[DFT (r2SCAN)] a-InGaZnO4 obtained at a quenching rate of 3 K ps⁻¹, Ga atom (neighbours O at 1.84, 1.86, 1.86 and 1.88 Å; nearest metal Zn at 2.96 Å; 2.57 Å from the defect) at interstitial H (charge 0; as H on metal; nearest metals Zn at 1.7 Å, In at 2.4 Å, Ga at 2.5 Å, Ga at 2.6 Å and In at 3.0 Å) (remark: a learned potential made the glass; this method's Ga and In couplings were 30 to 70% too small in two measured radicals; the isotropic part lacks core polarization; this form is never the stable one in HSE06): ⁶⁹Ga isotropic hyperfine coupling constant = -28.1 MHz, ⁶⁹Ga principal HFCC (smallest in magnitude) = -27.6 MHz, principal value of A(⁶⁹Ga) with the second-largest magnitude = -28.3 MHz, largest-magnitude principal value of the ⁶⁹Ga hyperfine tensor = -28.6 MHz